When W2MoO9 (Cmmm) (+2% uniaxial strain along [100]) is calculated with DFT-PBE (remark: doubtful), the strain energy per atom is 6.158 meV per atom.

When Sr2RuNbO6 (No. 123) (-1% uniaxial strain along [110]) is calculated with PW91 (remark: doubtful), the spin polarisation near the Fermi level is -46.27 %.

We ran DFT (LDA) on Ta3W3C2N (No. 143) and found that its N(E) within ~0.2 eV of EF is 0.404 states/eV per atom.

We ran PET-OMat-S (machine-learned potential) on Zn5S4Se (R3m) and found that its elastic stiffness coefficient c44 is 27.79 GPa, its VRH Poisson's ratio is 0.290, its longitudinal sound velocity vl (polycrystalline) is 5.085 km s⁻¹, its vt (polycrystal) is 2.767 km s⁻¹ and its Debye temperature ΘD from the average sound velocity is 333.7 K.

We ran DFT-PBEsol on Si7C3Ge4 (No. 44) (at 5 GPa) and found that its first-shell Ge bond distance (max.) is 2.308 Å and its change in cell volume is -3.838 %.

When a two-dimensional crystal of ordered GeS1.5Se0.5 is calculated with DFT-PBE, the theoretical minimum direct band gap is 0.347 eV.

We ran DFT-PBE on Si2N2O (Cmc21) (-2% uniaxial strain along [100]) and found that its strain energy per atom is 4.345 meV per atom and its uniaxial tensile stress (negative in compression) is -5.474 GPa.

When wurtzite CdS is calculated with DFT-r2SCAN, the theoretical minimum direct band gap is 1.619 eV. When it is measured, the band gap is 2.4 eV (bulk).

When SnC (No. 187) is calculated with rev-vdW-DF2, the minimum optical phonon frequency ω_min at the Γ point (imaginary modes negative) is -185.4 cm^-1.

When CsBaBr3 (No. 62) is calculated with DFT-PBE, the theoretical minimum direct band gap is 4.417 eV.

We ran vdW-DF-cx on L12 YAl3 and found that its elastic stiffness coefficient c44 is 66.32 GPa, its VRH Poisson's ratio is 0.181, its longitudinal sound velocity vl (polycrystalline) is 6.677 km s⁻¹, its vt (polycrystal) is 4.168 km s⁻¹ and its Debye temperature ΘD from the average sound velocity is 511.3 K.

When Ge2Si (No. 119) (-1% biaxial strain in the (001) plane) is calculated with DFT-PBEsol, the theoretical band gap Eg is 0.35 eV.